Within r2SCAN, Ti₃VZnAlC₂ (Cm) is found to have a density of 4.877 g/cm³, a mean distance to the nearest neighbour of 2.240 Å, a lattice constant a of 27.39 Å, a lattice constant b of 3.013 Å, a lattice constant c of 5.226 Å and a β of the conventional cell of 100.9 °.
Within r2SCAN, RuZnCd₅ (Immm) is found to have a density of 8.773 g/cm³, a mean distance to the nearest neighbour of 2.878 Å, a lattice constant a of 5.750 Å, a lattice constant b of 5.917 Å, a lattice constant c of 8.106 Å and a mean distance from Zn to its 10 nearest neighbours of 2.888 Å.
Sr₂Pb₄TeSe₅ (C2) was studied in HSE06, where its density equals 6.843 g/cm³, its mean distance to the nearest neighbour equals 3.091 Å, its lattice constant a equals 7.673 Å, its lattice constant b equals 13.34 Å, its lattice constant c equals 7.672 Å and its β of the conventional cell equals 109.3 °.
MgHgCu₈P₄ (C2/m) was studied in PBEsol, where its density equals 7.107 g/cm³, its mean distance to the nearest neighbour equals 2.350 Å, its lattice constant a equals 16.18 Å, its lattice constant b equals 3.734 Å, its lattice constant c equals 7.463 Å and its β of the conventional cell equals 117.3 °.
Within PBEsol, AgAu₅Ge₂ (Amm2) is found to have a density of 14.93 g/cm³, a mean distance to the nearest neighbour of 2.833 Å, a lattice constant a of 4.878 Å, a lattice constant b of 5.757 Å, a lattice constant c of 9.808 Å and a mean distance from Ag to its 12 nearest neighbours of 2.901 Å.
CsRbBi₂O₅ (P1) was studied in PBEsol, where its density equals 5.828 g/cm³, its mean distance to the nearest neighbour equals 2.266 Å, its lattice constant a equals 5.873 Å, its lattice constant b equals 6.659 Å, its lattice constant c equals 6.757 Å and its mean distance from Cs to its 4 nearest neighbours equals 3.007 Å.
Mg₂ZnCdTe₄ (I-4) was studied in HSE06, where its density equals 4.657 g/cm³, its mean distance to the nearest neighbour equals 2.725 Å, its mean distance from Zn to its 4 nearest neighbours equals 2.676 Å and its mean distance from Cd to its 4 nearest neighbours equals 2.836 Å.
Sc₆As₂PSb₂Bi (C2/m) was studied in r2SCAN, where its density equals 5.470 g/cm³, its mean distance to the nearest neighbour equals 2.776 Å, its lattice constant a equals 17.60 Å, its lattice constant b equals 3.979 Å, its lattice constant c equals 8.094 Å and its β of the conventional cell equals 104.6 °.
Within r2SCAN, Ca2IrRhZn4 (Amm2) is found to have a density of 7.004 g/cm³, a mean distance to the nearest neighbour of 2.633 Å, a lattice constant a of 7.067 Å, a lattice constant b of 4.165 Å, a lattice constant c of 10.26 Å and a mean distance from Rh to its 9 nearest neighbours of 2.700 Å.
Within r2SCAN, Ba₃HfZr₂P₆ (C2/m) is found to have a density of 5.338 g/cm³, a mean distance to the nearest neighbour of 2.814 Å, a lattice constant a of 6.897 Å, a lattice constant b of 11.95 Å, a lattice constant c of 7.595 Å and a β of the conventional cell of 107.6 °.
Within r2SCAN, Rb₂ScSbTe₄ (P2/m) is found to have a density of 4.873 g/cm³, a mean distance to the nearest neighbour of 3.164 Å, a lattice constant a of 7.730 Å, a lattice constant b of 4.421 Å, a lattice constant c of 8.824 Å and a β of the conventional cell of 106.6 °.
Within HSE06+D3, In₂Al₄Te₅Se (Cm) is found to have a density of 4.517 g/cm³, a mean distance to the nearest neighbour of 2.619 Å, a lattice constant a of 18.18 Å, a lattice constant b of 4.107 Å, a lattice constant c of 10.79 Å and a β of the conventional cell of 105.7 °.
Within r2SCAN, Ti₄Rh₂Pt₂CuAg₃Al₄ (I-42m) is found to have a density of 8.831 g/cm³, a mean distance to the nearest neighbour of 2.663 Å, a lattice constant a of 6.230 Å, a lattice constant c of 12.43 Å, a mean distance from Cu to its 8 nearest neighbours of 2.646 Å and a mean distance from Ag to its 8 nearest neighbours of 2.712 Å.
Within r2SCAN, ZrNb₃Ru (R3m) is found to have a density of 8.898 g/cm³, a mean distance to the nearest neighbour of 2.761 Å, a lattice constant a of 4.649 Å, a lattice constant c of 14.09 Å, a mean distance from Zr to its 4 nearest neighbours of 2.799 Å and a mean distance from Nb to its 4 nearest neighbours of 2.799 Å.
V₉Te₇Se (P1) was studied in PBEsol, where its density equals 7.180 g/cm³, its mean distance to the nearest neighbour equals 2.547 Å, its lattice constant a equals 6.935 Å, its lattice constant b equals 7.076 Å, its lattice constant c equals 7.253 Å and its mean distance from Se to its 5 nearest neighbours equals 2.525 Å.
Within r2SCAN, W₆Si₃CN₂ (P2) is found to have a density of 13.13 g/cm³, a mean distance to the nearest neighbour of 2.269 Å, a lattice constant a of 4.108 Å, a lattice constant b of 6.146 Å, a lattice constant c of 6.340 Å and a β of the conventional cell of 104.3 °.
Ag₂AlGaS₄ (I-4) was studied in r2SCAN, where its density equals 4.291 g/cm³, its mean distance to the nearest neighbour equals 2.336 Å, its lattice constant a equals 5.737 Å, its lattice constant c equals 10.36 Å, its mean distance from Ga to its 4 nearest neighbours equals 2.285 Å and its mean distance from Al to its 4 nearest neighbours equals 2.258 Å.
Al₂B₂PSb₂As (Cm) was studied in r2SCAN, where its density equals 4.412 g/cm³, its mean distance to the nearest neighbour equals 2.237 Å, its mean distance from As to its 4 nearest neighbours equals 2.307 Å and its mean distance from Sb to its 4 nearest neighbours equals 2.469 Å.
Within r2SCAN, Zr₄Cu₄AlGa₃ (P-43m) is found to have a density of 6.675 g/cm³, a mean distance to the nearest neighbour of 2.582 Å, a lattice constant a of 5.970 Å and a mean distance from Cu to its 8 nearest neighbours of 2.585 Å.
MnFeSe₂F₂ (Pm) was studied in rev-vdW-DF2, where its density equals 5.100 g/cm³, its mean distance to the nearest neighbour equals 2.215 Å, its mean distance from Mn to its 3 nearest neighbours equals 2.098 Å and its mean distance from Fe to its 3 nearest neighbours equals 2.202 Å.
CdHg₄Se₃STe (C222₁) was studied in r2SCAN, where its density equals 7.309 g/cm³, its mean distance to the nearest neighbour equals 2.637 Å, its lattice constant a equals 6.222 Å, its lattice constant b equals 30.79 Å, its lattice constant c equals 6.222 Å and its mean distance from Se to its 4 nearest neighbours equals 2.680 Å.
Within r2SCAN, Y₄SnSiS₂ (I-4m2) is found to have a density of 4.770 g/cm³, a mean distance to the nearest neighbour of 2.862 Å, a lattice constant a of 5.831 Å, a lattice constant c of 11.60 Å, a mean distance from Si to its 6 nearest neighbours of 2.908 Å and a mean distance from Sn to its 6 nearest neighbours of 2.944 Å.
Within PBEsol, Zr8Zn4In3Ga (Immm) is found to have a density of 7.611 g/cm³, a mean distance to the nearest neighbour of 2.935 Å, a lattice constant a of 6.071 Å, a lattice constant b of 8.203 Å, a lattice constant c of 12.32 Å and a mean distance from In to its 12 nearest neighbours of 3.019 Å.
AgAuB₂O₄ (C2) was studied in HSE06+D3, where its density equals 6.303 g/cm³, its mean distance to the nearest neighbour equals 1.627 Å, its lattice constant a equals 6.020 Å, its lattice constant b equals 8.962 Å, its lattice constant c equals 4.048 Å and its β of the conventional cell equals 109.6 °.